Calculated properties

Sb₆S₃Se₂Te₄ in Cm, monoclinic, two-dimensional crystal, 1 monolayer
functional: LDA
remark: doubtful
electron affinity: 4.73 eV

Li₃YAs₂, thin (101̄0)-oriented layer, ≈11-Å-thick layer with the outermost Li substituted by Ag, indices in the ordered crystal's lattice basis
functional: PBEsol
electron affinity: 4.78 eV